SrMg7Ni16O32 (No. 121) | r²SCAN+U | largest atomic moment 1.00 μB | magnetisation 0.33 T | lead of parallel spins over the best other order 3 meV per magnetic atom
Al3BC (No. 185) | r2SCAN | formation energy -0.20 eV/atom
MnAl7W12O48 (No. 1) | r2SCAN | bulk modulus 35 GPa
Ga15RuSi16O48 (Cm) | r2SCAN | density 4.29 g/cm³ | energy above competing phases 133 meV/atom | cohesive energy 5.65 eV/atom
ZrTi4N6 (Cmcm) | HSE06 | calculated band gap 0.00 eV
MgAlSi (001) (No. 62) | the study of adsorption in BEEF-vdW (on RPBE's structures) | spread of the adsorption energy of H over BEEF-vdW's ensemble 0.13 eV | spread of the adsorption energy of CO over BEEF-vdW's ensemble 0.12 eV | spread of the adsorption energy of H less that of CO over BEEF-vdW's ensemble 0.07 eV
Lu4GeSe3 (No. 139) | r²SCAN+rVV10 | elongation of the equilibrium shape 1.05 | flatness of the equilibrium shape 1 | mean surface energy of the equilibrium shape 0.87 J/m² | formation energy of a 5 nm particle -1.546 eV per atom | sphericity of the equilibrium shape 0.82 | share of the equilibrium shape on {001} 30.5 %
insoluble anhydrite (calcium sulfate) | HSE06 | calculated band gap 8.09 eV
lithium nickel vanadate (LiNiVO4) (No. 91) | r²SCAN+U (remark: the magnetic order is undecided) | largest atomic moment 1.67 μB | magnetisation 0.34 T | lead of parallel spins over the best other order 0.0 meV per magnetic atom
ScSnO (No. 129) | r2SCAN | formation energy -2.14 eV/atom
NaErF4 (I41/amd) | r2SCAN (remark: 4f moments left out) | magnetic moment 0.00 μB/atom
K2Zn3Se4 (No. 72) | a fit to the RPA's screening (on r²SCAN's bands) | inverse range of the screening 1.20 Å⁻¹
Na12Co4NbO4(CO3)4(PO4)3 (No. 1) | HSE06 | formation energy -2.01 eV/atom
ScZr2N3 (No. 71), V_N^× center, at the N-rich extreme | r2SCAN | formation energy 4.01 eV
BaGeO3 (P212121), start: r²SCAN, carriers: electrons | G₀W₀@r²SCAN | electron mass by G0W0, in the lightest direction 0.34 mₑ | electron mass by G0W0, in the heaviest direction 0.41 mₑ | assured density-of-states mass of the electrons by G0W0 0.37 mₑ | complexity factor of the electrons by G0W0 1 | assured complexity factor of the electrons by G0W0 1
NaInTe2 (No. 140), V_In^× center, at the In-rich extreme | r²SCAN+rVV10 | formation energy 3.16 eV